Calculated properties

Formula & Theory & Result \\
\hline
−1% strained Pt$_3$Ag/Co/Rh(111) surface & RPBE with the computational hydrogen electrode & overpotential of oxygen reduction 0.467 V; overpotential of hydrogen evolution 0.18 V \\
Rh(111) surface under +2% strain & RPBE with the computational hydrogen electrode & overpotential of oxygen reduction 1.17 V \\